the gas-phase reaction Mo(MeCp)(CO)(NO) + B(OH)(OSiH3)2 → MoH(OB(OSiH3)2)(MeCp)(CO)(NO) (second reactant: a molecular model of boron's hydroxyl; surface modeled: silica) was studied in ωB97X-D3(BJ), where its Hirshfeld partial charge on Mo in the reaction product equals 0.52 e.